{"formula": "trigonal TiCrN2", "sg": "P-3m1, trigonal", "case": "In(Cr) defect (site 2 of 2), 1 in 12", "xc": "DFT-PBEsol", "remark": "not the ground state", "electronic density of states near the Fermi level (within about 0.4 eV) [states/eV per atom]": 0.523, "spin polarisation near the Fermi level [%]": 32.70, "M_tot per cell [Bohr magnetons]": 26.22, "highest spin moment of any atom [Bohr magnetons]": 2.399}
{"formula": "tetragonal CrMn2Ni", "sg": "P4/mmm, tetragonal", "case": "vanadium-on-Cr substitution, 1 in 8", "xc": "DFT-PBEsol", "remark": "doubtful", "electronic density of states near the Fermi level (within about 0.4 eV) [states/eV per atom]": 0.967, "M_tot per cell [Bohr magnetons]": 34.4, "highest spin moment of any atom [Bohr magnetons]": 2.517}